The etch step (*Si)2SiBr2 + HBr(g) → (*Si)SiBr3 + *SiH (HBr breaking the Si-Si back bond; once the site has reacted with 1 HBr) on H-terminated Si(100)-(2×1) (one H per dimer atom) (in-plane cell area of 1.18 nm²) was studied in transition-state theory on RPBE//r2SCAN+rVV10 (remark: r2SCAN+rVV10 missed its lab check on barriers), where its log base 10 of the number of barrier crossings per second per open site from the gas at 25 °C and 1 Torr equals -26.7, its log base 10 of the number of barrier crossings per second per open site from the gas at 250 °C and 1 Torr equals -14.0 and its log base 10 of the number of barrier crossings per second per open site from the gas at 600 °C and 1 Torr equals -7.1.